Computed values

CH2C(C)C(C)CH2O* dissociation to CH2C(C)C(C)CHO* + H* at the (0001) surface of ruthenium by rev-vdW-DF2 (remark: this method missed its lab check) -> ETS − EIS, with the adsorbed reactant as initial state 0.91 eV
gas-phase reaction GaF2 → GaF + F by a collision-limit estimate on ωB97M(2)//PBE0-D3(BJ) (remark: not checked against measurements) -> log10 of the upper limit to the high-pressure-limit rate constant (s⁻¹) at 200 °C -15.3, log10 of the upper limit to the high-pressure-limit rate constant (s⁻¹) at 300 °C -9.9, log10 of the upper limit to the high-pressure-limit rate constant (s⁻¹) at 400 °C -6.1
Pd15P2 (R-3), r2SCAN structure by HSE06 -> (ρ₀λ)_a, constant mean free path 22.4 ×10⁻¹⁶ Ω m², ρ₀λ product along c (constant mean free path approximation) 24.9 ×10⁻¹⁶ Ω m², constant-mean-free-path ρλ (harmonic mean over the three principal axes) 23.2 ×10⁻¹⁶ Ω m²
(CH3)2NNH2 bound to the (001) face of β-Mo2N terminated by both molybdenum and nitrogen by detailed balance with unit sticking on r2SCAN+rVV10//rev-vdW-DF2 (remark: the same calculation in rev-vdW-DF2 missed its lab check on binding energies) -> desorption rate constant at 200 °C, log10(k/s⁻¹) -2.6, desorption rate constant at 300 °C, log10(k/s⁻¹) 0.9, desorption rate constant at 400 °C, log10(k/s⁻¹) 3.4
diamond-cubic germanium, tungsten at an interstitial site, with the pure elements as reservoirs by rev-vdW-DF2 with HSE06 band edges (remark: an unsure finite-size correction; a lower state may be missing; not checked against measurements) -> energy of defect formation with the Fermi level at the gap centre 4.77 eV, q minimizing the formation energy E_f(q) at EF = Eg/2 above the VBM 0.00 e
(101)-oriented α-cristobalite SiO2 with 4.9 single surface silanol groups per square nanometer, etch step (*O)Si(OH)3 + H2O(g) → *OH + Si(OH)4(g) (H2O breaking the last Si-O back bond; once the site has reacted with 2 H2O), 1.63 nm² cell by r2SCAN+rVV10 -> zero-point contribution to the activation barrier measured from the adsorbed reactant -0.06 eV, ZPE correction to the transition-state energy relative to the separated reactants 0.06 eV, ΔZPE_ads (before reaction) 0.13 eV, vibrational zero-point energy of the separated products relative to that of the separated reactants -0.02 eV
gas-phase reaction AlEt3 + H2O → AlEt2(OH) + C2H6 by PBE0-D3(BJ) -> magnitude of the imaginary frequency at the transition state 1151 1/cm, O···H separation in the TS structure for the bond undergoing scission 1.168 Å, Al···C separation in the TS structure for the bond undergoing scission 2.137 Å, r‡(C···H), forming 1.511 Å, r‡(Al···O), forming 1.908 Å
the aqueous cleavage of the Si-N bond of Si(NHSiH3)3-NH2 (a cluster model of silicon nitride) by F⁻ with NH4⁺, 3 further explicit waters, etchant at 1 mol/L, its parts already together, associative path by r2SCAN-D4/SMD//B3LYP-D4 (remark: this method missed its lab check; the change with temperature is unreliable; ωB97M-V's Si-N barriers are far below those from measured etch rates) -> log10 k (Eyring, per bond, k in s⁻¹, 80 °C, 1 M preassociated etchant) 4.6